Calculations on a regular Si-Si bond with added F near the interface of SiO2 on relaxed Si0.25Ge0.75(001) (0.7 Å into the Si0.25Ge0.75 from interface 2) with HSE06 hybrid DFT (remark: one site in one model; not checked against measurements) yield a binding energy of F relative to a free F atom (positive if bound), charge state 0 before and after binding of 3.49 eV and a fluorine binding energy referenced to the free atom (Fermi energy at the Si0.25Ge0.75 valence-band maximum, positive if favourable) of 3.90 eV.

With HSE06 hybrid DFT, we obtain for a •N≡Ga3 dangling bond with an added F, near the interface of Al2O3 on GaN(0001) (1.3 Å deep in GaN, interface 2, N-face (000-1) GaN/Al2O3) (remark: one site in one model; the site was built around H, so may be tight; a lower structure may be missing; the passivant doesn't stay bonded at the defect; the defect moves or rebonds away from this site; not checked against measurements) a binding energy of F relative to a free F atom (positive if bound), charge state -1 before and after binding of 2.52 eV and a F binding energy relative to the gas-phase atom (positive when bound, EF midway between the VBM and CBM of GaN) of 2.52 eV.

Calculations on an O vacancy with added F near the interface of Al-doped HfO2/SiO2 on Si(001) (0.5 Å into the amorphous SiO2 from interface 2, the first interface of SiO2 with HfO2) with HSE06 hybrid DFT (remark: one site in one model; the passivant doesn't stay bonded at the defect; not checked against measurements) yield a binding energy relative to an isolated F atom with the Fermi level at Si midgap (positive = bound) of 5.15 eV and a F detachment energy to a free atom (electron chemical potential at the Si conduction band bottom, positive if bound) of 5.72 eV.